Task: estimate the r2SCAN+rVV10 result for CH₃PbNO (space group Pnma, no. 62).
Answer: mean electron effective mass 0.88 electron masses

Q: What does r²SCAN give for the Ti-Co-Ag compound Ti₃Co₄Ag (space group R3̄m, no. 166)?
A: The density of states within about 0.2 eV of the Fermi level is 0.755 states/eV per atom, the shear modulus (Hill average) is 52.37 GPa, the Young's modulus (Hill average) is 144.0 GPa, the elastic constant C11 is 294.6 GPa, the elastic constant C12 is 157.1 GPa and the elastic constant C13 is 134.6 GPa.

Q: What does mBEEF give for SrRuFeO₆ (strontium ruthenium iron oxide) (space group P3̄1c, no. 163) (-4.5% biaxial strain in the (0001) plane, other dimensions held)?
A: The largest spin moment on one atom is 2.375 μB.

Task: estimate the OFR2 result for Sn₄ZnTe₅ (tin zinc telluride) (space group R3̄m, no. 166) (remark: doubtful: it includes the strain energy of another functional's geometry).
Answer: formation energy -0.24 eV per atom

Q: What does GGA-PBEsol give for InB₃As₄ (space group Cm, no. 8)?
A: The density of states within about 0.2 eV of the Fermi level is 0.217 states/eV per atom.

Task: estimate the r2SCAN+rVV10 result for YInPt2O7 (space group Imma).
Answer: volume 11.6 Å³ per atom

Q: What does r²SCAN give for Pb₄HgS₅ (lead mercury sulfide) (space group I4/mmm, no. 139)?
A: The formation energy is -0.54 eV per atom.

Q: What does MACE-MPA-0 (machine-learned potential) give for BaInSn4 (space group Immm)?
A: The lowest optical phonon at the zone centre (negative if imaginary) is 39.01 cm⁻¹.

Task: estimate the GGA-PBEsol result for ordered La₂PtPdAs₁.₅P₀.₅ (space group Cm, no. 8) (Cm order).
Answer: energy relative to the Imm2 order -6.830 meV/atom

Task: estimate the GGA-PBEsol result for Ti2GaC MAX phase (space group P63/mmc) (+3% biaxial strain in the (11-20) plane).
Answer: volume 14.0 Å³ per atom

Q: What does PET-OMAD-S (machine-learned potential) give for CdHg3S2TeSe (space group Imm2) (Imm2 order with 100% unlike pairs)?
A: The transverse speed of sound in a polycrystal is 1.382 km/s and the elastic Debye temperature is 152.5 K.

Q: What does r²SCAN give for Be2Zn2STe3 (space group Pmm2) (at 1.5 GPa)?
A: The mean electron effective mass is 0.37 electron masses.